DFT results

We ran TASK on B replacing Si near the interface of Si4O5N2 on Si(001) (7.7 angstroms inside the silicon from interface 1) (remark: one site in one model; shallow levels aren't counted) and found that its charge state stable for all Fermi levels in the Si band gap is -1 e. When C on Si's site near the interface of SiO2 on Si(001) (model 3) (1.4 Å into the amorphous SiO2 from interface 2, at a site bonded to 4 O) is calculated with r2SCAN (remark: one site in one model; shallow levels aren't counted), the charge state stable for all Fermi levels in the Si band gap is 0.00 e. We ran HISS on B substituting for the Si of a Si dangling bond back-bonded to two N and one O, near the Si2N2O/Si(001) interface (depth in a-Si2N2O = 3.5 Å, relative to interface 1) (remark: one site in one model; shallow levels aren't counted) and found that its charge state stable for all Fermi levels in the Si band gap is 0.00 e. We ran r2SCAN on the Si_2O≡Si• dangling bond with added NH2, near the HfO2/Si(001) interface (interface 2 (lower Si(001) face in contact with HfO2), 0.6 Å into the Si) (remark: one site in one model; shallow levels aren't counted; a lower structure may be missing; the passivant also bonds to other atoms; its depth differs with its charge) and found that its charge state stable for all Fermi levels in the Si band gap is 0.00 e. We ran HISS on an O vacancy with added F near the interface of Hf0.5Zr0.5O2/SiO2 on Si(001) (0.1 Å into amorphous Hf0.5Zr0.5O2 from interface 2, the first SiO2/Hf0.5Zr0.5O2 interface) (remark: one site in one model; shallow levels aren't counted) and found that its charge state stable for all Fermi levels in the Si band gap is 1 e. When interstitial O near the interface of ZrO2/SiO2 on Si(001) (0.9 Å into the amorphous SiO2 from interface 1, the upper (001) face of Si against SiO2, bonded to 2 Si at charge +1, bonded to 2 Si at charge -2) is calculated with HSE06 (remark: one site in one model; shallow levels aren't counted; the defect moves or rebonds away from this site; its depth differs with its charge), the charge state stable for all Fermi levels in the Si band gap is -2 e. When nitrogen vacancy near the Si3N4/Si(001) interface (depth in a-Si3N4 = 0.3 Å, relative to interface 1) is calculated with r2SCAN (remark: one site in one model; shallow levels aren't counted; the defect moves or rebonds away from this site), the charge state stable for all Fermi levels in the Si band gap is 1 e.